First-principles data

binary-encounter-Bethe (BEB) theory on G0W0 levels//ωB97X-D3(BJ) run on gaseous Al(SiH3)2, name: bis(silyl)aluminium (remark: not checked against measurements) finished: total electron-impact ionization cross section Q_ion(50 eV) = 14.0 Å², total electron-impact ionization cross section Q_ion(70 eV) = 13.6 Å², total electron-impact ionization cross section Q_ion(100 eV) = 12.3 Å², total electron-impact ionization cross section Q_ion(200 eV) = 8.72 Å², total electron-impact ionization cross section Q_ion(500 eV) = 4.71 Å², total electron-impact ionization cross section Q_ion(1000 eV) = 2.75 Å²
binary-encounter-Bethe (BEB) theory on G0W0 levels//ωB97X-D3(BJ) run on gaseous Ru(vtms)(CO)3, name: tricarbonyl(vinyltrimethylsilane)ruthenium (remark: not checked against measurements) finished: total electron-impact ionization cross section Q_ion(50 eV) = 31.6 Å², total electron-impact ionization cross section Q_ion(70 eV) = 33.6 Å², total electron-impact ionization cross section Q_ion(100 eV) = 33.0 Å², total electron-impact ionization cross section Q_ion(200 eV) = 26.5 Å², total electron-impact ionization cross section Q_ion(500 eV) = 15.8 Å², total electron-impact ionization cross section Q_ion(1000 eV) = 9.61 Å²
binary-encounter-Bethe (BEB) theory on Hartree-Fock orbitals with an ωB97M-V threshold run on gaseous Sn(MeCp)2, name: bis(methylcyclopentadienyl)tin (remark: not checked against measurements) finished: total electron-impact ionization cross section Q_ion(50 eV) = 30.5 Å², total electron-impact ionization cross section Q_ion(70 eV) = 31.7 Å², total electron-impact ionization cross section Q_ion(100 eV) = 30.4 Å², total electron-impact ionization cross section Q_ion(200 eV) = 23.6 Å², total electron-impact ionization cross section Q_ion(500 eV) = 13.6 Å², total electron-impact ionization cross section Q_ion(1000 eV) = 8.19 Å²
binary-encounter-Bethe (BEB) theory on G0W0 levels//ωB97X-D3(BJ) run on gaseous HfCl(NH3), name: amminechlorohafnium (remark: not checked against measurements) finished: total electron-impact ionization cross section Q_ion(50 eV) = 14.6 Å², total electron-impact ionization cross section Q_ion(70 eV) = 14.4 Å², total electron-impact ionization cross section Q_ion(100 eV) = 13.3 Å², total electron-impact ionization cross section Q_ion(200 eV) = 9.93 Å², total electron-impact ionization cross section Q_ion(500 eV) = 5.59 Å², total electron-impact ionization cross section Q_ion(1000 eV) = 3.33 Å²
binary-encounter-Bethe (BEB) theory on G0W0 levels//ωB97X-D3(BJ) run on gaseous HfCp2Br, name: bromobis(cyclopentadienyl)hafnium (remark: not checked against measurements) finished: total electron-impact ionization cross section Q_ion(50 eV) = 33.0 Å², total electron-impact ionization cross section Q_ion(70 eV) = 34.0 Å², total electron-impact ionization cross section Q_ion(100 eV) = 32.4 Å², total electron-impact ionization cross section Q_ion(200 eV) = 25.0 Å², total electron-impact ionization cross section Q_ion(500 eV) = 14.4 Å², total electron-impact ionization cross section Q_ion(1000 eV) = 8.67 Å²
binary-encounter-Bethe (BEB) theory on G0W0 levels//ωB97X-D3(BJ) run on gaseous Mo(CO), name: carbonylmolybdenum (remark: not checked against measurements) finished: total electron-impact ionization cross section Q_ion(50 eV) = 10.6 Å², total electron-impact ionization cross section Q_ion(70 eV) = 10.9 Å², total electron-impact ionization cross section Q_ion(100 eV) = 10.5 Å², total electron-impact ionization cross section Q_ion(200 eV) = 8.27 Å², total electron-impact ionization cross section Q_ion(500 eV) = 4.88 Å², total electron-impact ionization cross section Q_ion(1000 eV) = 2.96 Å²
binary-encounter-Bethe (BEB) theory on Hartree-Fock orbitals with an ωB97M-V threshold run on gaseous Co(tBu-dad)2, name: bis(1,4-di-tert-butyl-1,4-diazabutadiene)cobalt (remark: not checked against measurements; its ionization threshold is unsure; spin-contaminated) finished: total electron-impact ionization cross section Q_ion(50 eV) = 55.6 Å², total electron-impact ionization cross section Q_ion(70 eV) = 59.9 Å², total electron-impact ionization cross section Q_ion(100 eV) = 59.1 Å², total electron-impact ionization cross section Q_ion(200 eV) = 47.9 Å², total electron-impact ionization cross section Q_ion(500 eV) = 28.6 Å², total electron-impact ionization cross section Q_ion(1000 eV) = 17.5 Å²
binary-encounter-Bethe (BEB) theory on G0W0 levels//ωB97X-D3(BJ) run on gaseous ReO(OMe), name: methoxooxorhenium (remark: not checked against measurements) finished: total electron-impact ionization cross section Q_ion(50 eV) = 11.3 Å², total electron-impact ionization cross section Q_ion(70 eV) = 12.0 Å², total electron-impact ionization cross section Q_ion(100 eV) = 11.8 Å², total electron-impact ionization cross section Q_ion(200 eV) = 9.65 Å², total electron-impact ionization cross section Q_ion(500 eV) = 5.83 Å², total electron-impact ionization cross section Q_ion(1000 eV) = 3.57 Å²
binary-encounter-Bethe (BEB) theory on G0W0 levels//ωB97X-D3(BJ) run on gaseous AsEt2, name: diethylarsenic (remark: not checked against measurements) finished: total electron-impact ionization cross section Q_ion(50 eV) = 16.3 Å², total electron-impact ionization cross section Q_ion(70 eV) = 16.8 Å², total electron-impact ionization cross section Q_ion(100 eV) = 15.9 Å², total electron-impact ionization cross section Q_ion(200 eV) = 12.2 Å², total electron-impact ionization cross section Q_ion(500 eV) = 6.93 Å², total electron-impact ionization cross section Q_ion(1000 eV) = 4.15 Å²